ZrPd2NiSi4 [Pm], +2.25% biaxial strain in the (100) plane, other dimensions held; GGA-PBEsol; density of states within about 0.2 eV of the Fermi level: 0.395 states/eV per atom; energy relative to the unstrained cell: 14.13 meV/atom; mean in-plane stress, positive in tension: 6.620 GPa
Ga4N2AsSb [Pmm2]; r²SCAN; density of states within about 0.2 eV of the Fermi level: 0.175 states/eV per atom
GaAlCo2Fe2Ti2 [P-4m2]; GGA-PBEsol; density of states within about 0.2 eV of the Fermi level: 0.155 states/eV per atom; shear modulus (Hill average): 129.7 GPa; Young's modulus (Hill average): 323.0 GPa; elastic constant C11: 385.9 GPa; elastic constant C12: 119.0 GPa; elastic constant C13: 128.5 GPa
Ti4Si2SnPb [P2/m]; HSE; density of states within about 0.2 eV of the Fermi level: 0.493 states/eV per atom; shear modulus (Hill average): 28.04 GPa; Young's modulus (Hill average): 77.12 GPa; Poisson's ratio (Hill average): 0.375; longitudinal speed of sound in a polycrystal: 4.702 km/s; transverse speed of sound in a polycrystal: 2.101 km/s
ZrSc2Hg [P4/mmm], using the MgSc2Zr cell parameters; GGA-PBEsol; density of states within about 0.2 eV of the Fermi level: 1.135 states/eV per atom; mean Fermi velocity: 2.335 10⁵ m/s
Pb2MnTe4 [R-3m]; vdW-DF-cx; density of states within about 0.2 eV of the Fermi level: 0.488 states/eV per atom; spin polarisation near the Fermi level: 55.50 %; largest spin moment on one atom: 3.990 μB
Al3Ni3MoNb [Pmm2]; vdW-DF-C09; density of states within about 0.2 eV of the Fermi level: 0.860 states/eV per atom
NiMnSi4 [P4/mmm]; WC; density of states within about 0.2 eV of the Fermi level: 0.495 states/eV per atom
fcc Rh, -1.2% axial strain in the [111] direction; TM; density of states within about 0.2 eV of the Fermi level: 1.304 states/eV per atom; mean Fermi velocity: 6.084 10⁵ m/s; energy relative to the unstrained cell: 3.441 meV/atom; uniaxial stress, positive in tension: -6.545 GPa
Co4IrNiAl2 [Cmmm]; GGA-PBEsol; density of states within about 0.2 eV of the Fermi level: 1.034 states/eV per atom; spin polarisation near the Fermi level: -24.01 %; largest spin moment on one atom: 0.583 μB
ZnCuAgY3Al3 [P-6]; r2SCAN-L; density of states within about 0.2 eV of the Fermi level: 0.518 states/eV per atom
NbSi3C2Ge2 [P-4m2]; HSE (remark: doubtful); density of states within about 0.2 eV of the Fermi level: 0.285 states/eV per atom
AlCuZr [P-62m]; OFR2; density of states within about 0.2 eV of the Fermi level: 0.407 states/eV per atom
Lu2YAs3 [I4/mmm]; WC; density of states within about 0.2 eV of the Fermi level: 0.109 states/eV per atom
MgCu2-type Ni2Y; r²SCAN; density of states within about 0.2 eV of the Fermi level: 0.470 states/eV per atom
IrTiY2Si2 [P-4m2], using the Y2TiCoSi2 cell parameters; HSE; density of states within about 0.2 eV of the Fermi level: 0.688 states/eV per atom
InSc2S [R-3m], uniaxial [1-100] strain of +3%, laterally clamped; r²SCAN; density of states within about 0.2 eV of the Fermi level: 0.491 states/eV per atom; mean Fermi velocity: 3.991 10⁵ m/s; energy relative to the unstrained cell: 7.596 meV/atom; uniaxial stress, positive in tension: 3.737 GPa
Pt3CoSr2Si4 [P-4m2]; GGA-PBEsol; density of states within about 0.2 eV of the Fermi level: 0.468 states/eV per atom; spin polarisation near the Fermi level: 4.55 %; shear modulus (Hill average): 53.11 GPa; Young's modulus (Hill average): 139.5 GPa; elastic constant C11: 195.0 GPa; elastic constant C12: 74.38 GPa
PtSi4 [Ccce], pressure: 5 GPa; GGA-PBEsol; density of states within about 0.2 eV of the Fermi level: 0.110 states/eV per atom
Ru3WCu2Ti2 [P4mm]; GGA-PBEsol; density of states within about 0.2 eV of the Fermi level: 0.677 states/eV per atom; shear modulus (Hill average): 92.89 GPa; Young's modulus (Hill average): 244.9 GPa; elastic constant C11: 294.5 GPa; elastic constant C12: 168.6 GPa; elastic constant C13: 191.8 GPa
Ti2MnRh2AuGa2 [P-4m2], on the lattice of Ti2MnRh2CuGa2; GGA-PBEsol; density of states within about 0.2 eV of the Fermi level: 0.370 states/eV per atom; shear modulus (Hill average): 81.65 GPa; Young's modulus (Hill average): 221.3 GPa; elastic constant C11: 385.4 GPa; elastic constant C12: 145.2 GPa; elastic constant C13: 229.2 GPa
Zr2HfS2Te4 [Cm]; rev-vdW-DF2; density of states within about 0.2 eV of the Fermi level: 0.258 states/eV per atom
NiSi [Pmmn]; DFT-LDA; density of states within about 0.2 eV of the Fermi level: 0.277 states/eV per atom; mean Fermi velocity: 5.922 10⁵ m/s
ZrSnS2Se2, two-dimensional (2D) nanosheet, using the SnGeS2Se2 cell parameters; DFT-LDA; density of states within about 0.2 eV of the Fermi level: 0.163 states/eV per atom